Within DFT (PBEsol), Cu2CdSnSeTe3 (space group Ama2) is found to have an energy relative to the Cm order of 5.960 meV/atom.
Fe4Co3Ni (space group I4/mmm) (on the lattice of Fe4Ir3Ni) was studied in DFT (PBEsol), where its density of states within about 0.2 eV of the Fermi level equals 1.184 states/eV per atom, its spin polarisation near the Fermi level equals -71.93 % and its largest spin moment on one atom equals 2.673 μB.
Within SevenNet-l3i5 (machine-learned potential), BaCuPS4 (space group I-4) is found to have a formation energy of -0.84 eV per atom.
gray As (space group R-3m) (+4.5% uniaxial strain along [11-20], other dimensions held) was studied in r2SCAN+D3(BJ), where its mean distance to the nearest neighbour equals 2.513 Å, its shortest distance from As to its first shell of neighbours equals 2.513 Å and its longest distance from As to its first shell of neighbours equals 2.558 Å.
TiFe2In (space group P4/mmm) was studied in DFT (PBEsol), where its orbital moment of the most magnetic element equals 0.027 μB.
Fe3InCd2 (space group P4/mmm) was studied in DFT (PBEsol) (remark: doubtful), where its lattice constant c equals 11.86 Å.
Within mBEEF, CrTl (space group Fd-3m) is found to have a volume of 21.3 Å³ per atom.
Within DFT (PBEsol), BaYCu2Si2 (space group P-3m1) is found to have a density of states within about 0.2 eV of the Fermi level of 0.444 states/eV per atom.